First-principles data

* (101) surface of α-cristobalite SiO2 with 4.9 Q³ silanols per nm², reaction La-O-H* + Zr(NMe2)4 → La-O-Zr(NMe2)3* + HNMe2 (next cycle's ligand exchange; following O-H* + LaCp3 → O-La(C5H5)2* + CpH and then O-La(C5H5)2* + H2O → O-La(C5H5)(OH)* + CpH and then O-La(C5H5)(OH)* + H2O → O-La(OH)2* + CpH; the grafted La is bonded to two O and two OH of the surface), in-plane supercell area of 1.63 nm²: r²SCAN+rVV10 (remark: the starting surface has a lower form) position of the slab's highest filled level on the vacuum scale prior to the reaction step -7.07 eV, vacuum-referenced LUMO level of the slab prior to the reaction -1.37 eV, outward dipole moment of the cell at the transition state relative to the unreacted surface 0.45 e Å
* AlN(10-10), with one NH2 on each top Al and one H on each top N, etch step *NH + HCl(g) → Cl (held as an anion, near the surface but with no covalent bond to it) + *NH-H (HCl splitting its H-Cl bond), 0.93 nm² cell: r²SCAN+rVV10 vacuum-referenced highest occupied eigenvalue of the slab prior to the step -5.28 eV, E_LUMO − E_vac of the slab before reaction -1.14 eV